Simulation summary

When an antiparallel GaSe-type AlSe/ZrS2 heterobilayer (AlSe on top) in AbC/BaaB stacking (site order bottom to top, uppercase = anion, coherently strained layers) is calculated with optB86b-vdW (remark: not checked against measurements), the theoretical band gap is 0.65 eV. When wurtzite GaN co-doped with Sr (4.17% of cation sites) and Sn (4.17% of cation sites) (σ = 0, Ga44Sr2Sn2N48 SQS (one configuration), lowest path found for P reversal of 48 f.u., no constraint on the path) is calculated with HSE06 on r²SCAN+rVV10 geometries, the theoretical band gap (at the transition state) is 2.41 eV. We ran GGA-PBEsol on rock salt Zn0.67Mg0.33O with Sn on 4.17% of the cation sites and compensating vacancies on 4.17% of the cation sites (stress-free, one quasi-random Zn28Mg16Sn2O48 cell) (remark: the same calculation in HSE06 missed its lab check) and found that its theoretical band gap (counting any defect levels) is 1.60 eV. We ran HSE06 on r²SCAN+rVV10 geometries on polar orthorhombic (Pca21) Hf0.5Zr0.5O2 with Ba on 3.12% of the cation sites and compensating vacancies on 1.56% of the O sites (clamped to the polar phase's (111) plane at +1% biaxial strain, in its own lowest orientation, one quasi-random Zr16Hf15BaO63 cell) (remark: not checked against measurements) and found that its theoretical band gap (counting any defect levels) is 5.39 eV. When polar orthorhombic Hf0.5Zr0.5O2 (space group Pca2₁) ((011)-oriented film at +2% epitaxial strain, biaxial, one Hf16Zr16O64 special quasirandom structure, uniform switching in which polar layers become spacers and vice versa) is calculated with HSE06 on r²SCAN+rVV10 geometries, the theoretical band gap (at the transition state) is 5.99 eV. We ran HSE06 on r²SCAN+rVV10 geometries on Na/Nb co-doped BaTiO3 perovskite (2 Na replacing Ba and 2 Nb replacing Ti per 8 f.u.) (one SQS realization, zero-stress geometry, s.g. Cm) (remark: not checked against measurements) and found that its theoretical band gap is 3.52 eV. We ran GGA-PBEsol on antipolar orthorhombic Pbca HfO2 with 3.12% uncompensated O vacancies on the O sites (in-plane lattice fixed to that of the (111)-oriented polar phase under 0% biaxial strain, own lowest-energy orientation, Hf32O62 supercell) (remark: not checked against measurements) and found that its theoretical band gap (counting any defect levels) is 1.37 eV. We ran HSE06 on r²SCAN+rVV10 geometries on antipolar orthorhombic (Pbca) ZrO2 with uncompensated vacancies on 1.56% of the O sites (clamped to the polar phase's (001) plane at -2% biaxial strain, in its own lowest orientation, Zr32O63 cell) (remark: not checked against measurements) and found that its theoretical band gap (counting any defect levels) is 2.26 eV. When Mg-Hf co-doped h-BN-like Al0.75Sc0.25N (8.33% Mg, 8.33% Hf of cation sites), constrained to be planar (relaxed lattice parameters and positions (zero stress), one Al28Sc12Hf4Mg4N48 SQS, no configurational averaging) is calculated with HSE06 on r²SCAN+rVV10 geometries (remark: this method missed its lab check), the theoretical band gap (counting any defect levels) is 2.62 eV. When lanthanum-doped ZrO2, antipolar orthorhombic phase (Pbca), 6.25% of cation sites doped, 1.56% of oxygen sites vacant as compensation (epitaxially strained to the (111) plane of the polar phase at +2% biaxial strain, in its own lowest-energy orientation, single Zr30La2O63 SQS) is calculated with DFT-LDA (remark: not checked against measurements), the theoretical band gap (counting any defect levels) is 3.61 eV. When Hf0.25Zr0.75O2 in the tetragonal P42/nmc structure with Gd replacing 6.25% of the cations, charge-balanced by vacancies on 1.56% of the O sites (relaxed lattice parameters and positions (zero stress), one Zr23Hf7Gd2O63 SQS, no configurational averaging) is calculated with HSE (remark: not checked against measurements; 4f levels left out), the theoretical band gap (counting any defect levels) is 5.74 eV. We ran r²SCAN+rVV10 on a parallel-aligned GaSe homobilayer with AbbA-BccB stacking order (in-plane lattice strained -2% along both axes, site letters run upward, cations lowercase and anions uppercase) (remark: not checked against measurements) and found that its theoretical band gap is 2.31 eV. We ran HSE06 on r²SCAN+rVV10 geometries on polar orthorhombic ZrO2 (space group 29) with cation-site Sc at 12.5% and compensating O vacancies on 3.12% of the O sublattice ((111)-oriented film at 0% epitaxial strain, biaxial, one Zr28Sc4O62 special quasirandom structure, uniform switching in which polar layers become spacers and vice versa) (remark: the polar phase is strongly distorted) and found that its theoretical band gap (at the transition state) is 5.25 eV. When cadmium-doped wurtzite ZnO (8.33% of cation sites) ((0001) film, in-plane biaxial strain -1%, a single quasi-random Zn44Cd4O48 configuration) is calculated with DFT-LDA (remark: the same calculation in HSE06 missed its lab check), the theoretical band gap (counting any defect levels) is 0.62 eV. We ran HSE06 on r²SCAN+rVV10 geometries on lanthanum- and fluorine-doped tetragonal Hf0.5Zr0.5O2 (space group P42/nmc) with La on 3.12% of the cation sites and F on 1.56% of the anion sites (relaxed lattice parameters and positions (zero stress), one Zr16Hf15LaO63F SQS, no configurational averaging) (remark: not checked against measurements) and found that its theoretical band gap (counting any defect levels) is 5.90 eV. We ran GGA-PBEsol on rock salt AlN with Be on 25% of the cation sites and Zr on 25% of the cation sites (stress-free, one quasi-random Al24Be12Zr12N48 cell) (remark: the same calculation in HSE06 missed its lab check) and found that its theoretical band gap (counting any defect levels) is 1.62 eV.